Calculated properties

BaSrZnSb2 (Cmc2_1, #36) | PET-OMat-S (machine-learned potential) | bulk modulus K: 31 GPa
Zr4In2BN (P-3m1, #164) | MACE-MPA-0 (machine-learned potential) (remark: without LO-TO splitting) | highest phonon wavenumber at q = 0 (without LO–TO splitting): 424 cm^-1
CH5NO2 (Pc), at 3 GPa | rVV10 (remark: without LO-TO splitting) | highest phonon wavenumber at q = 0 (without LO–TO splitting): 3186 cm^-1
AgCuTlInTe4 (I-4, #82) | LDA | Hill-averaged shear modulus GH: 16.53 GPa | isotropic Young's modulus in the Voigt–Reuss–Hill (VRH) scheme: 44.59 GPa | C11: 62.88 GPa | C12: 42.21 GPa | C13: 42.70 GPa | C33: 62.04 GPa
Zr3C2 (P-3m1, #164) | LDA | volume per atom: 14.9 Å³ per atom
Au3Pd2In (P-6m2, #187), lattice parameters set to Au3Ag2In values | PBEsol | average DOS within approximately ±0.2 eV of the Fermi level: 0.455 states/eV per atom | Drude plasma energy ħω_p averaged over directions: 6.349 eV | intraband plasma energy for polarisation parallel to the basal plane: 6.618 eV | bare c-axis plasma frequency ωp,c: 5.774 eV | (ρλ)_avg over directions: 10.70 10⁻¹⁶ Ω m² | bulk resistivity × MFP, basal plane: 9.310 10⁻¹⁶ Ω m²
Cs2SI4Br2 (I4/mmm, #139) | PBEsol (remark: doubtful) | static k value: 12.3
Mo3S2SeTe3 (Cm), at 2 GPa | rVV10 | lowest zone-centre optic mode frequency (negative when imaginary): 77.93 cm^-1
In3PtSn8 (Pm-3m, #221) | MS1 | volume per atom: 28.0 Å³ per atom
ordered In0.5Al0.25Ga0.25Se (I-42m, #121) | HISS | volume per atom: 25.3 Å³ per atom
CaCd2In (Fm-3m, #225) | r2SCAN-L | volume per atom: 24.5 Å³ per atom
MoRu3Ge2 (P4/mmm, #123) | PET-OMAD-S (machine-learned potential) | bulk modulus K: 248 GPa
Pb2TiS3Se3 (P3m1, #156) | r2SCAN+D3(BJ) | lowest zone-centre optic mode frequency (negative when imaginary): 16.62 cm^-1
La4Ir4NiPd (C2/m, #12) | optB88-vdW | average DOS within approximately ±0.4 eV of the Fermi level: 0.636 states/eV per atom
NbRu3Si4 (R3, #146) | PBEsol | enthalpy of formation: -0.62 eV atom⁻¹
Pd2Al (Cmc2_1, #36), lattice parameters set to Au2Al values | r²SCAN | lowest zone-centre optic mode frequency (negative when imaginary): 49.83 cm^-1